Relaxed structures from a DFT study of these cases:
- an O vacancy with 2 N in place of 2 O beside it near the interface of orthorhombic HfO2(100) on amorphous SiO2
- an O vacancy near the interface of orthorhombic HfO2(100) on amorphous SiO2

They can include metastable forms and reference structures, such as a clean host or a free molecule. Learned potentials proposed many of the starting structures, and made any amorphous part.

A periodic cell (Hf50N2O171Si37, charge -2), relaxed in r2SCAN:
260
Lattice="11.2608 0 0 0.0512 11.2991 0 0 0 25.829" pbc="T T T"
O 9.648 7.992 0.005
O 11.163 10.234 0.031
O 6.704 1.088 0.13
O 2.876 6.022 0.18
O 4.934 7.644 0.228
O 9.272 1.919 0.292
O 0.345 6.783 0.326
O 7.237 8.86 0.262
O 4.861 4.162 0.408
O 2.45 10.931 0.394
Hf 2.399 1.862 0.958
Hf 9.07 4.137 0.963
Hf 1.091 4.975 0.979
Hf 3.549 9.315 1.117
Hf 11.253 8.595 1.2
Hf 4.621 5.879 1.316
Hf 6.808 10.707 1.264
Hf 10.424 0.633 1.449
Hf 5.874 2.812 1.356
Hf 8.197 7.401 1.411
O 8.758 10.723 1.735
O 4.222 1.615 1.776
O 10.862 3.696 1.84
O 6.563 6.2 1.866
O 1.855 8.431 1.887
O 7.67 3.337 2.415
O 2.015 3.416 2.416
O 5.316 10.067 2.399
O 0.954 1.111 2.456
O 8.863 5.608 2.567
O 9.892 7.921 2.558
O 6.461 1.036 2.706
O 3.201 5.585 2.67
O 4.151 7.895 2.653
O 10.998 10.212 2.668
O 0.715 6.119 2.942
O 5.286 4.029 3.011
O 7.479 8.648 2.986
O 3.02 10.682 3.021
O 9.765 1.631 3.115
Hf 4.602 0.534 3.617
Hf 0.262 2.863 3.627
Hf 2.42 7.321 3.637
Hf 7.038 5.122 3.655
Hf 9.246 9.68 3.728
Hf 7.915 1.829 4.028
Hf 3.417 4.083 4.032
Hf 10.266 6.299 4.032
Hf 5.639 8.578 3.983
Hf 1.263 10.857 3.995
O 3.471 1.982 4.443
O 10.284 4.234 4.505
O 5.794 6.513 4.464
O 1.238 8.767 4.492
O 8.046 11.069 4.501
O 0.5 1.313 5.032
O 7.26 3.582 5.047
O 5.035 10.339 5.019
O 2.728 5.832 5.122
O 9.523 8.101 5.053
O 1.659 3.565 5.187
O 8.431 5.829 5.195
O 3.922 8.07 5.243
O 10.673 10.365 5.236
O 6.135 1.318 5.273
O 4.641 4.268 5.711
O 0.161 6.526 5.723
O 6.909 8.804 5.683
O 2.442 11.061 5.719
O 9.107 2.03 5.754
Hf 2.287 1.827 6.284
Hf 9.056 4.099 6.306
Hf 4.548 6.352 6.295
Hf 0.065 8.631 6.283
Hf 6.815 10.885 6.283
Hf 10.317 0.649 6.627
Hf 8.088 7.422 6.618
Hf 3.626 9.662 6.634
Hf 5.831 2.889 6.669
Hf 1.354 5.141 6.668
O 10.895 3.956 7.139
O 6.395 6.213 7.091
O 1.91 8.513 7.113
O 8.646 10.77 7.112
O 4.106 1.734 7.16
O 0.84 1.158 7.626
O 9.874 7.947 7.642
O 5.398 10.214 7.644
O 7.612 3.441 7.701
O 3.145 5.663 7.689
O 8.753 5.687 7.817
O 4.258 7.96 7.846
O 11.008 10.196 7.784
O 6.486 1.177 7.892
O 2 3.392 7.851
O 0.762 6.24 8.345
O 7.492 8.504 8.335
O 9.734 1.712 8.41
O 5.229 3.955 8.396
O 3.054 10.786 8.362
Hf 4.737 0.65 8.946
Hf 0.187 2.897 8.931
Hf 6.924 5.221 8.914
Hf 2.488 7.436 8.908
Hf 9.179 9.727 8.88
Hf 10.183 6.425 9.231
Hf 1.206 10.823 9.182
Hf 3.399 4.084 9.33
Hf 5.676 8.676 9.315
Hf 7.902 1.907 9.351
O 1.179 8.761 9.63
O 5.648 6.572 9.673
O 10.217 4.324 9.763
O 8.039 11.159 9.785
O 3.51 1.978 9.954
O 0.576 1.268 10.205
O 2.712 5.85 10.247
O 9.568 8.18 10.246
O 5.108 10.444 10.238
O 10.62 10.42 10.291
O 1.562 3.581 10.437
O 7.228 3.729 10.371
O 8.369 5.983 10.383
O 3.871 8.2 10.516
O 6.113 1.475 10.555
O 4.597 4.305 11.036
O 11.249 6.511 11.039
O 6.954 8.891 10.971
O 9.04 2.189 11.103
O 2.211 10.823 11.068
Hf 2.21 1.624 11.487
Hf 8.989 4.245 11.462
Hf 4.4 6.419 11.455
Hf 0.138 8.732 11.475
Hf 6.746 10.926 11.611
Hf 10.145 0.449 11.78
Hf 1.188 5.157 11.908
Hf 8.243 7.552 11.87
Hf 5.868 3.046 12.071
O 6.341 6.34 12.141
O 1.861 8.26 12.269
Hf 3.323 9.583 12.348
O 10.742 3.925 12.454
O 8.474 11.086 12.451
O 2.981 5.782 12.825
O 3.482 0.736 12.877
O 9.901 8.19 12.908
N 11.112 10.376 12.919
O 6.098 1.242 13.049
N 1.847 3.121 13.035
O 8.749 5.786 12.971
O 5.28 10.28 13.092
Si 0.194 2.592 13.172
O 7.428 3.783 13.201
O 4.591 7.714 13.179
O 4.494 3.274 13.53
Si 6.077 7.197 13.557
O 7.291 8.216 13.57
Si 4.847 0.448 13.733
O 0.767 5.823 13.792
Si 10.407 9.327 14.014
Si 7.784 5.126 14.114
Si 3.035 3.367 14.236
Si 2.26 6.026 14.329
O 2.772 9.776 14.266
O 6.448 5.968 14.605
O 10.986 2.513 14.723
O 0.335 8.65 14.899
O 2.848 4.736 15.111
O 9.236 9.627 15.126
O 2.552 7.321 15.237
Si 1.915 8.82 15.223
O 4.825 0.663 15.36
O 2.83 2.232 15.409
O 8.668 4.954 15.461
O 0.42 0.222 15.982
Si 11.046 1.699 16.091
Si 4.099 1.806 16.288
O 9.473 7.337 16.422
O 5.025 3.148 16.485
O 9.498 1.494 16.558
Si 9.218 8.935 16.591
Si 9.394 5.75 16.675
O 1.843 9.429 16.759
O 10.797 5.004 17
O 0.553 2.604 17.209
O 7.481 3.052 17.232
Si 0.611 10.399 17.153
O 7.784 9.15 17.397
O 10.449 9.621 17.427
Si 6.026 3.569 17.673
O 3.7 1.371 17.821
Si 8.675 2.134 17.777
Si 11.062 3.773 18.031
O 6.095 5.143 18.093
O 8.639 5.542 18.084
O 0.945 11.248 18.506
O 8.008 0.945 18.64
O 9.71 3.062 18.625
Si 7.071 8.897 18.851
O 5.567 2.754 18.997
Si 7.332 5.788 18.955
O 5.454 9.043 19.149
Si 4.265 1.844 19.278
O 0.665 4.287 19.284
O 7.295 7.36 19.252
O 1.24 6.873 19.659
Si 8.412 0.082 19.934
O 7.778 9.922 19.89
Si 0.33 10.919 19.956
O 10.042 11.26 20.019
O 4.734 0.547 20.105
O 0.515 9.34 20.127
O 3.3 2.652 20.332
Si 1.141 5.396 20.324
O 7.46 5.059 20.388
O 3.069 8.696 20.362
Si 1.537 8.197 20.553
Si 4.676 8.771 20.567
O 2.617 5.08 20.874
O 0.971 0.466 21.13
O 7.964 0.893 21.237
O 5.069 4.371 21.158
O 5.182 7.427 21.323
Si 3.563 3.893 21.379
O 0.183 5.475 21.639
Si 4.683 0.183 21.684
Si 6.568 4.623 21.657
O 5.039 9.907 21.671
O 1.111 7.877 22.086
O 7.2 3.264 22.235
O 3.256 0.458 22.326
Si 7.229 1.67 22.407
Si 1.687 0.682 22.544
O 5.741 1.058 22.538
O 6.486 5.768 22.805
Si 0.467 6.568 22.815
Si 5.449 7.018 22.873
O 3.38 3.663 22.981
O 1.388 2.159 23.135
O 4.072 6.678 23.628
O 10.366 6.749 23.659
O 6.155 8.218 23.728
O 1.247 10.9 23.655
O 8.092 1.423 23.758
O 1.618 6.163 23.858
Si 2.518 2.865 24.113
Si 2.815 6.949 24.656
O 3.315 1.747 24.94
O 2.645 8.48 25.137
Si 5.857 8.683 25.235
Si 1.15 11.079 25.245
Si 7.904 1.936 25.257
Si 10.15 6.442 25.257
O 1.881 3.596 25.471
O 10.639 4.795 25.512
O 7.413 3.437 25.607
O 5.185 10.109 25.612
O 0.588 1.249 25.757
O 8.598 5.903 25.795

A periodic cell (Hf50N2O171Si37, charge +3, net moment 1 μB), relaxed in r2SCAN:
260
Lattice="11.2608 0 0 0.0512 11.2991 0 0 0 25.829" pbc="T T T"
O 11.139 10.228 0.039
O 6.712 1.076 0.143
O 2.793 5.997 0.073
O 4.687 7.787 0.216
O 9.267 1.893 0.309
O 0.303 6.727 0.296
O 7.126 8.812 0.291
O 2.433 10.851 0.365
O 4.839 4.18 0.455
Hf 2.422 1.838 0.947
Hf 9.053 4.099 0.936
Hf 1.034 4.909 0.923
Hf 4.575 5.962 1.209
Hf 11.264 8.554 1.152
Hf 5.877 2.802 1.339
Hf 6.834 10.71 1.258
Hf 10.44 0.606 1.434
Hf 8.184 7.386 1.377
Hf 3.632 9.505 1.351
O 8.776 10.683 1.74
O 4.238 1.57 1.812
O 6.501 6.21 1.845
O 1.928 8.408 1.76
O 10.848 3.676 1.86
O 7.68 3.321 2.414
O 2.022 3.402 2.431
O 0.972 1.084 2.491
O 9.902 7.901 2.526
O 5.367 10.096 2.475
O 3.257 5.585 2.618
O 8.834 5.599 2.563
O 6.508 1.027 2.724
O 4.174 7.92 2.717
O 11.028 10.178 2.677
O 0.733 6.126 2.923
O 7.502 8.618 3.013
O 9.792 1.594 3.142
O 5.315 3.916 3.082
O 3.051 10.673 3.061
Hf 0.28 2.837 3.614
Hf 7.022 5.092 3.611
Hf 2.412 7.292 3.585
Hf 4.674 0.57 3.661
Hf 9.257 9.657 3.693
Hf 7.958 1.812 4.013
Hf 3.434 4.063 3.977
Hf 10.262 6.287 3.98
Hf 5.672 8.56 4.003
Hf 1.253 10.857 4.01
O 3.478 1.961 4.49
O 10.303 4.215 4.513
O 5.821 6.497 4.484
O 1.267 8.752 4.467
O 8.078 11.048 4.538
O 9.553 8.08 5.028
O 0.511 1.304 5.098
O 7.298 3.56 5.051
O 2.757 5.816 5.075
O 5.054 10.334 5.058
O 1.673 3.552 5.188
O 8.44 5.813 5.184
O 6.145 1.299 5.282
O 3.954 8.062 5.278
O 10.7 10.347 5.275
O 4.655 4.246 5.719
O 0.176 6.507 5.709
O 6.938 8.806 5.713
O 9.13 1.996 5.807
O 2.438 11.041 5.766
Hf 9.083 4.079 6.247
Hf 4.581 6.33 6.243
Hf 0.101 8.595 6.245
Hf 2.306 1.812 6.277
Hf 6.852 10.861 6.275
Hf 5.854 2.881 6.616
Hf 1.383 5.123 6.607
Hf 8.112 7.401 6.557
Hf 3.65 9.644 6.614
Hf 10.345 0.612 6.656
O 6.414 6.221 7.098
O 1.934 8.475 7.106
O 4.133 1.723 7.197
O 10.909 3.947 7.17
O 8.665 10.764 7.191
O 9.887 7.934 7.603
O 0.868 1.133 7.744
O 7.637 3.439 7.695
O 3.173 5.639 7.651
O 5.419 10.201 7.68
O 2.025 3.377 7.824
O 8.774 5.665 7.795
O 6.528 1.144 7.916
O 4.293 7.946 7.855
O 11.039 10.171 7.867
O 0.793 6.226 8.348
O 7.521 8.496 8.341
O 5.297 3.943 8.389
O 3.073 10.731 8.429
O 9.761 1.704 8.513
Hf 2.535 7.41 8.832
Hf 4.75 0.616 8.923
Hf 0.199 2.885 8.883
Hf 6.94 5.249 8.877
Hf 9.226 9.645 8.86
Hf 10.184 6.356 9.124
Hf 3.482 4.046 9.219
Hf 7.85 2.008 9.28
Hf 5.693 8.661 9.286
Hf 1.248 10.813 9.259
O 5.656 6.571 9.692
O 1.28 8.743 9.656
O 10.301 4.325 9.809
O 3.551 1.947 9.947
O 8.33 11.253 9.993
O 2.747 5.799 10.181
O 9.614 8.069 10.164
O 5.156 10.437 10.306
O 1.655 3.499 10.362
O 7.226 3.772 10.36
O 8.386 5.974 10.37
O 10.724 10.252 10.425
O 0.479 1.3 10.47
O 6.176 1.446 10.537
O 3.89 8.166 10.556
O 7.048 8.966 10.903
O 4.574 4.277 11.039
O 8.946 2.287 11.132
O 11.289 6.475 11.069
O 2.279 10.91 11.154
Hf 9.889 0.566 11.325
Hf 0.172 8.479 11.38
Hf 2.329 1.675 11.516
Hf 8.995 4.326 11.491
Hf 4.424 6.373 11.454
Hf 1.307 5.035 11.586
Hf 6.735 10.941 11.613
Hf 8.221 7.58 11.818
Hf 5.96 3.072 12.064
O 6.363 6.35 12.131
O 1.82 8.39 12.327
Hf 3.418 9.552 12.298
O 10.823 3.895 12.369
O 8.527 11.022 12.62
O 2.705 5.955 12.731
O 9.82 8.576 12.739
O 3.612 0.981 12.897
O 8.844 5.885 12.99
O 6.203 1.274 13.051
N 1.946 3.259 13.063
O 5.295 10.355 13.079
O 7.532 3.871 13.157
O 4.577 7.65 13.204
N 9.881 11.21 13.269
O 4.676 3.436 13.537
O 7.261 8.276 13.478
Si 6.096 7.202 13.562
Si 0.424 3.678 13.738
Si 4.921 0.531 13.773
Si 10.028 9.643 13.999
Si 7.873 5.185 14.144
O 0.665 5.295 14.09
Si 3.236 3.481 14.244
O 2.865 9.849 14.192
Si 2.157 6.017 14.309
O 0.279 9.322 14.416
O 6.534 6.017 14.611
O 11.021 2.606 14.677
O 3.071 4.918 15.03
O 2.047 7.421 15.015
Si 1.766 9.03 15.028
O 8.977 9.52 15.194
O 4.875 0.747 15.378
O 2.937 2.372 15.393
O 8.755 4.97 15.466
O 0.338 0.29 15.954
Si 11.003 1.773 16.071
Si 4.156 1.889 16.341
O 9.57 7.329 16.423
O 9.448 1.649 16.471
O 5.074 3.225 16.534
O 1.667 9.456 16.592
Si 9.424 5.756 16.744
Si 9.133 8.876 16.674
O 10.821 4.998 17.035
Si 0.513 10.455 17.128
O 0.585 2.626 17.154
O 7.506 3.151 17.318
O 10.36 9.675 17.381
O 7.726 9.017 17.479
O 3.703 1.428 17.833
Si 8.685 2.182 17.791
Si 6.044 3.635 17.766
Si 11.112 3.755 18.052
O 8.636 5.607 18.124
O 6.099 5.204 18.191
O 0.901 11.204 18.505
O 8.066 0.925 18.577
O 9.77 3.046 18.648
O 5.578 2.765 19.045
Si 7.037 8.866 18.959
Si 7.354 5.811 19.061
O 0.803 4.229 19.236
O 5.415 8.989 19.164
Si 4.268 1.861 19.316
O 7.33 7.364 19.45
O 1.262 6.845 19.636
Si 8.402 0.109 19.927
O 7.71 9.979 19.918
Si 0.307 10.873 19.977
O 4.712 0.539 20.11
O 10.024 11.22 20.052
O 0.479 9.293 20.181
Si 1.149 5.367 20.294
O 3.311 2.674 20.366
O 7.504 4.994 20.443
O 3.027 8.699 20.395
Si 1.518 8.149 20.57
Si 4.632 8.753 20.579
O 2.569 5.076 20.989
O 0.992 0.435 21.114
O 7.963 1.012 21.172
O 5.068 4.424 21.197
O 5.13 7.402 21.324
Si 3.574 3.906 21.416
O 0.037 5.432 21.489
Si 4.686 0.161 21.687
Si 6.577 4.621 21.708
O 5.022 9.883 21.676
O 1.128 7.739 22.111
O 3.27 0.443 22.361
Si 7.226 1.669 22.407
O 7.146 3.269 22.356
Si 1.696 0.65 22.528
O 5.763 1.004 22.545
Si 0.368 6.423 22.722
O 6.517 5.803 22.832
Si 5.427 6.996 22.851
O 3.429 3.621 23.021
O 1.4 2.115 23.161
O 4.036 6.546 23.562
O 10.321 6.677 23.629
O 1.51 5.798 23.703
O 1.244 10.864 23.65
O 8.105 1.377 23.753
O 6.005 8.229 23.761
Si 2.542 2.817 24.107
Si 2.684 6.641 24.417
O 2.247 8.21 24.799
O 3.341 1.72 24.978
Si 7.911 1.908 25.235
Si 10.109 6.406 25.222
Si 5.735 8.732 25.249
Si 1.129 11.059 25.227
O 1.892 3.545 25.488
O 10.602 4.739 25.494
O 7.404 3.407 25.608
O 5.144 10.181 25.7
O 0.603 1.226 25.786
O 8.574 5.877 25.797
O 9.627 7.974 25.808

A periodic cell (Hf50N2O171Si37, charge +1, net moment 1 μB), relaxed in r2SCAN:
260
Lattice="11.2608 0 0 0.0512 11.2991 0 0 0 25.829" pbc="T T T"
O 11.15 10.213 0.033
O 6.696 1.054 0.132
O 2.841 5.997 0.174
O 4.915 7.636 0.223
O 9.264 1.873 0.293
O 0.312 6.736 0.318
O 7.222 8.826 0.264
O 4.848 4.116 0.412
O 2.437 10.9 0.392
Hf 2.405 1.823 0.929
Hf 9.062 4.085 0.928
Hf 1.068 4.921 0.916
Hf 3.534 9.272 1.07
Hf 11.239 8.556 1.168
Hf 6.801 10.67 1.244
Hf 5.879 2.764 1.333
Hf 4.608 5.854 1.263
Hf 10.426 0.591 1.428
Hf 8.187 7.363 1.388
O 8.754 10.679 1.745
O 4.223 1.572 1.779
O 10.854 3.66 1.83
O 6.543 6.164 1.86
O 1.837 8.403 1.883
O 7.672 3.298 2.401
O 2.019 3.384 2.409
O 5.316 10.043 2.398
O 0.948 1.075 2.457
O 9.885 7.883 2.539
O 8.854 5.568 2.561
O 4.143 7.878 2.643
O 6.473 0.996 2.712
O 3.241 5.558 2.665
O 10.996 10.171 2.678
O 0.723 6.085 2.942
O 5.298 3.952 3.031
O 7.477 8.606 2.994
O 3.015 10.655 3.042
O 9.769 1.592 3.119
Hf 4.598 0.497 3.589
Hf 0.267 2.822 3.591
Hf 7.028 5.078 3.614
Hf 2.406 7.285 3.589
Hf 9.234 9.642 3.695
Hf 5.625 8.549 3.946
Hf 7.926 1.786 3.997
Hf 3.423 4.041 3.989
Hf 10.264 6.263 3.989
Hf 1.259 10.82 3.978
O 3.475 1.939 4.459
O 10.286 4.196 4.5
O 5.798 6.48 4.463
O 1.242 8.729 4.5
O 8.063 11.033 4.525
O 0.502 1.276 5.042
O 7.275 3.536 5.036
O 9.529 8.062 5.032
O 5.039 10.307 5.023
O 2.738 5.795 5.099
O 1.659 3.533 5.177
O 8.422 5.795 5.186
O 3.925 8.043 5.244
O 6.144 1.276 5.285
O 10.674 10.322 5.275
O 4.651 4.23 5.712
O 0.156 6.493 5.722
O 6.909 8.779 5.685
O 2.435 11.024 5.745
O 9.118 1.989 5.771
Hf 2.294 1.788 6.246
Hf 9.063 4.057 6.242
Hf 4.565 6.312 6.233
Hf 0.072 8.583 6.254
Hf 6.825 10.839 6.261
Hf 10.323 0.6 6.616
Hf 5.847 2.847 6.614
Hf 1.375 5.111 6.606
Hf 8.089 7.397 6.557
Hf 3.635 9.629 6.597
O 10.893 3.949 7.138
O 6.396 6.203 7.099
O 1.913 8.477 7.116
O 4.109 1.718 7.181
O 8.643 10.748 7.157
O 0.845 1.122 7.645
O 9.862 7.918 7.607
O 7.619 3.417 7.687
O 3.16 5.629 7.654
O 5.391 10.19 7.657
O 2.007 3.367 7.818
O 8.752 5.649 7.799
O 4.273 7.933 7.846
O 6.49 1.144 7.914
O 10.996 10.174 7.886
O 7.497 8.498 8.333
O 9.739 1.708 8.444
O 5.279 3.925 8.396
O 0.779 6.215 8.35
O 3.055 10.729 8.402
Hf 0.191 2.871 8.841
Hf 2.514 7.395 8.829
Hf 4.714 0.622 8.931
Hf 6.926 5.214 8.872
Hf 9.173 9.695 8.889
Hf 10.162 6.37 9.117
Hf 3.465 3.994 9.233
Hf 1.229 10.809 9.216
Hf 7.869 1.93 9.284
Hf 5.679 8.658 9.274
O 1.241 8.731 9.649
O 5.651 6.559 9.693
O 10.3 4.317 9.798
O 3.495 1.933 9.928
O 8.159 11.195 9.877
O 0.543 1.276 10.228
O 2.743 5.777 10.18
O 9.589 8.093 10.165
O 5.143 10.425 10.283
O 1.615 3.498 10.379
O 7.251 3.731 10.365
O 8.383 5.958 10.366
O 10.691 10.317 10.503
O 6.141 1.454 10.551
O 3.864 8.151 10.56
O 7.003 8.921 10.918
O 4.578 4.259 11.047
O 9.001 2.222 11.126
O 11.268 6.487 11.057
O 2.275 10.881 11.132
Hf 4.427 6.354 11.445
Hf 0.144 8.51 11.37
Hf 9.004 4.288 11.466
Hf 10.202 0.688 11.551
Hf 2.225 1.653 11.573
Hf 1.288 5.052 11.57
Hf 6.771 10.94 11.572
Hf 8.212 7.559 11.808
Hf 5.962 3.048 12.058
O 6.367 6.3 12.133
O 1.779 8.401 12.343
Hf 3.391 9.553 12.264
O 10.824 3.89 12.385
O 8.593 10.994 12.497
O 2.689 5.973 12.717
O 9.814 8.526 12.763
O 3.599 0.991 12.894
O 8.851 5.854 12.978
O 5.27 10.337 13.045
O 6.214 1.245 13.052
N 1.963 3.295 13.08
O 7.557 3.828 13.165
O 4.581 7.596 13.217
N 9.83 11.158 13.356
O 7.257 8.232 13.483
O 4.702 3.432 13.559
Si 6.1 7.151 13.561
Si 4.911 0.508 13.74
Si 0.441 3.695 13.747
Si 9.995 9.582 14.026
Si 7.898 5.151 14.135
O 0.666 5.313 14.11
Si 3.254 3.499 14.243
O 2.843 9.853 14.179
Si 2.165 6.031 14.298
O 0.237 9.279 14.495
O 6.556 5.973 14.616
O 11.023 2.681 14.74
O 3.095 4.944 15.021
O 2.063 7.425 15.032
Si 1.762 9.03 15.027
O 8.933 9.418 15.214
O 4.86 0.73 15.354
O 2.939 2.397 15.402
O 8.786 4.968 15.47
O 0.371 0.316 15.918
Si 11.03 1.79 16.089
Si 4.157 1.869 16.321
O 9.477 1.623 16.493
O 5.087 3.195 16.544
O 9.623 7.299 16.513
O 1.688 9.48 16.596
Si 9.151 8.843 16.704
Si 9.439 5.721 16.772
O 10.823 4.957 17.101
Si 0.522 10.483 17.096
O 0.594 2.608 17.218
O 7.517 3.104 17.328
O 10.367 9.705 17.355
O 7.751 8.975 17.528
O 3.704 1.393 17.814
Si 8.692 2.132 17.805
Si 6.054 3.583 17.78
Si 11.101 3.717 18.123
O 8.621 5.551 18.135
O 6.098 5.145 18.236
O 0.868 11.288 18.459
O 8.072 0.863 18.573
O 9.754 2.992 18.692
O 5.595 2.687 19.043
Si 7.049 8.815 18.996
Si 7.36 5.759 19.093
O 5.426 8.924 19.188
Si 4.264 1.808 19.302
O 0.735 4.184 19.354
O 7.346 7.312 19.485
O 1.214 6.795 19.646
Si 8.407 0.065 19.936
Si 0.317 10.873 19.925
O 0.526 9.288 19.974
O 7.707 9.938 19.956
O 4.687 0.478 20.095
O 10.027 11.17 20.067
O 3.31 2.635 20.343
Si 1.17 5.341 20.363
O 3.029 8.618 20.365
O 7.529 4.95 20.477
Si 1.49 8.141 20.509
Si 4.625 8.682 20.596
O 2.655 5.078 20.911
O 1.005 0.375 21.099
O 7.977 0.988 21.167
O 5.103 4.327 21.18
O 5.13 7.341 21.35
Si 3.591 3.872 21.391
Si 4.672 0.112 21.678
Si 6.588 4.567 21.733
O 0.187 5.417 21.655
O 4.99 9.831 21.68
O 1.003 7.875 22.037
O 3.266 0.427 22.349
Si 7.231 1.619 22.414
O 7.168 3.219 22.378
Si 1.69 0.627 22.522
O 5.766 0.955 22.514
Si 0.421 6.555 22.792
O 6.488 5.733 22.856
Si 5.437 6.966 22.893
O 3.391 3.629 22.99
O 1.389 2.106 23.115
O 10.32 6.712 23.642
O 1.237 10.856 23.645
O 4.068 6.633 23.67
O 6.143 8.189 23.721
O 8.099 1.312 23.759
O 1.583 6.184 23.84
Si 2.516 2.816 24.085
Si 2.787 6.925 24.644
O 3.314 1.711 24.938
O 2.62 8.456 25.143
Si 7.905 1.879 25.234
Si 10.12 6.404 25.232
Si 5.849 8.663 25.217
Si 1.141 11.048 25.227
O 1.871 3.554 25.445
O 10.618 4.748 25.482
O 7.413 3.383 25.586
O 5.179 10.087 25.607
O 0.585 1.218 25.754
O 8.58 5.862 25.793
O 9.627 7.958 25.818
